Simulation summary

formula  space group  system  functional  result  experiment
monoclinic Li3Ni2CoO6  C2, #5  -  r2SCAN meta-GGA  calculated density 4.95 g/cm^3; decomposition energy (negative if stable) 1 meV per atom; atomisation energy per atom 4.60 eV/atom  -
alpha-sodium cobalt oxide  -  -  GGA-PBE  calculated density 4.90 g/cm^3; decomposition energy (negative if stable) -12 meV per atom; atomisation energy per atom 4.39 eV/atom  -
monoclinic CdRh2SnSe4  P2/m, #10  non-spin-polarized  r2SCAN meta-GGA  calculated density 7.62 g/cm^3; atomisation energy per atom 3.50 eV/atom; DOS at the Fermi level 0.518 per eV per atom  -
La3MgBi5  P63/mcm  -  r2SCAN+rVV10  calculated density 9.06 g/cm^3; decomposition energy (negative if stable) 44 meV per atom; atomisation energy per atom 3.92 eV/atom; DOS at the Fermi level 0.58 per eV per atom  -
cubic LiPdGa2  Fm-3m, #225  -  GGA-PBE  calculated density 7.09 g/cm^3; decomposition energy (negative if stable) -32 meV per atom; atomisation energy per atom 3.16 eV/atom; DOS at the Fermi level 0.27 per eV per atom  -
orthorhombic La3WN5  Amm2, #38  -  r2SCAN meta-GGA  calculated density 7.89 g/cm^3; decomposition energy (negative if stable) 56 meV per atom; atomisation energy per atom 6.24 eV/atom  -
tetragonal CaCoC  P42/mmc, #131  -  r2SCAN meta-GGA  calculated density 3.76 g/cm^3; atomisation energy per atom 4.73 eV/atom; DOS at the Fermi level 0.02 per eV per atom  -
orthorhombic NaNO2 (sodium nitrite)  Pmmn, #59  -  r2SCAN meta-GGA  calculated density 2.16 g/cm^3; decomposition energy (negative if stable) 39 meV per atom; atomisation energy per atom 3.81 eV/atom  NaNO2 (orthorhombic, Imm2): density 2.17 g/cm³ (273 K)
rhombohedral ScTa2B6  R-3m, #166  -  GGA-PBE  calculated density 9.34 g/cm^3; decomposition energy (negative if stable) -137 meV per atom; atomisation energy per atom 7.28 eV/atom; DOS at the Fermi level 0.20 per eV per atom  -
Na2BeB2O5  C2/c  -  GGA-PBE  calculated density 2.38 g/cm^3; decomposition energy (negative if stable) -17 meV per atom; atomisation energy per atom 5.77 eV/atom  -
tetragonal HgIn2Te4  I-42m, #121  -  r2SCAN meta-GGA  calculated density 6.19 g/cm^3; decomposition energy (negative if stable) -23 meV per atom; atomisation energy per atom 2.46 eV/atom  HgIn2Te4 (phase not stated): density 6.3 g/cm³ (defect chalcopyrite structure uncertain)
orthorhombic K2AgBi  Cmcm, #63  -  r2SCAN meta-GGA  calculated density 4.58 g/cm^3; decomposition energy (negative if stable) -25 meV per atom; atomisation energy per atom 2.14 eV/atom  -
monoclinic NaLa2IrO6  P21/c, #14  -  r2SCAN meta-GGA  calculated density 7.31 g/cm^3; decomposition energy (negative if stable) -45 meV per atom; atomisation energy per atom 5.82 eV/atom  -
tetragonal OsGaAl2  P42/mnm, #136  -  GGA-PBE  calculated density 7.22 g/cm^3; atomisation energy per atom 4.85 eV/atom  -
trigonal CdTiTeO6  P312, #149  -  r2SCAN+rVV10  calculated density 5.82 g/cm^3; decomposition energy (negative if stable) -14 meV per atom; atomisation energy per atom 4.84 eV/atom  -
Li2V5F12  P2  -  GGA-PBE  calculated density 3.77 g/cm^3; decomposition energy (negative if stable) 120 meV per atom; atomisation energy per atom 4.86 eV/atom  -